First-principles data

CsK2Br3 [I4/mmm] / GGA-PBEsol / bulk modulus K: 14 GPa